Simulation summary

KAgO$_{2}$ [Cmcm] by HSE06 => calculated band gap 2.66 eV
RbBr5 [P4bm] by HSE06 => calculated least direct gap 2.06 eV